formula	space group	case	method	remark	result
hexagonal NaPZn	P63/mmc	-	r²SCAN	without LO-TO splitting	highest Γ-point phonon frequency 345 cm⁻¹
Na2SrGeO4	I-42m	-	r²SCAN	-	G 22.9 GPa; modulus of elasticity 62.2 GPa
tetragonal Al4CaW2	I4/mmm	-	r²SCAN	-	magnetization M 0.00 Bohr magnetons per atom
tetragonal CaH2Pd	P4/mmm	-	r2SCAN+rVV10, from the Fermi surface	-	⟨ħω_p⟩ 6.00 eV
monoclinic Al2Cu2P7Si3	C2	temperature: 1200	PET-MAD, by classical dynamics at 300 K	-	linear thermal expansion coefficient at room temperature from molecular dynamics with a universal interatomic potential 6.5 10⁻⁶/K
Rb2SeCl6	Fm-3m	-	r2SCAN+rVV10	-	conduction-band density of states effective mass 1.36 mₑ; electron effective mass in the lightest direction 0.55 mₑ; maximum directional electron effective mass 0.55 mₑ; energy separation to the next conduction band at the CBM 1.19 eV; hole DOS mass 8.94 mₑ; effective hole mass mh* along the direction of smallest mass 2.27 mₑ
orthorhombic B8NaNb3	Fmmm	-	r²SCAN	-	magnetization M 0.00 Bohr magnetons per atom
monoclinic I3PZn3	Pm	-	r2SCAN+rVV10	without LO-TO splitting	highest Γ-point phonon frequency 388 cm⁻¹